DFT results

Cu2ZnIn2Se5 (Cm, No. 8) | r²SCAN+D3(BJ)-ATM (remark: doubtful: it includes the strain energy of another functional's geometry) | ΔEf -0.6 eV per atom
Mg2BiI (P4/mmm, No. 123) | DFT-HSE06 (remark: doubtful: it includes the strain energy of another functional's geometry) | ΔEf -0.5 eV per atom
CrCu3Te4 (P-43m, No. 215) | DFT (LDA) (remark: doubtful: it includes the strain energy of another functional's geometry) | ΔEf 0.0 eV per atom
LiScPdNi (F-43m) | DFT (LDA) | ΔEf -0.5 eV per atom
CaTiN2 (P3m1, No. 156) | r²SCAN+rVV10 (remark: doubtful: it includes the strain energy of another functional's geometry) | ΔEf -1.4 eV per atom
Sr2VNbO6 (C2/m, No. 12), ferromagnetic | DFT-PBEsol | ΔEf -2.9 eV per atom
In3AlNAs3 (P3m1) | SCAN (remark: doubtful: it includes the strain energy of another functional's geometry) | ΔEf -0.2 eV per atom
Mo3S2Se4 (Cm, No. 8) | r²SCAN+D3(BJ) | ΔEf -0.8 eV per atom
Rb2NaTa3S9 (P-3m1, No. 164) | DFT-PBEsol | ΔEf -1.0 eV per atom
MgHgS2 (P21/m) | r²SCAN+rVV10 | ΔEf -0.9 eV per atom
Ba3Pb5O8 (I4mm, No. 107) | rSCAN | ΔEf -1.8 eV per atom
Zn4SiGe3As8 (C2) | DFT-r2SCAN | ΔEf -0.2 eV per atom
NbVF6 (Fm-3m, No. 225) | DFT-r2SCAN (remark: not the ground state) | ΔEf -3.2 eV per atom
Ag3Cu3P2S8 (P1, No. 1) | DFT-PBEsol | ΔEf -0.3 eV per atom
Co5SnAs2 (Immm, No. 71) | DFT-r2SCAN | ΔEf 0.0 eV per atom
Pb3SnCd2Te6 (P-3m1), P-3m1 order with 0% unlike pairs | MACE-MPA-0 (machine-learned potential) | ΔEf -0.4 eV per atom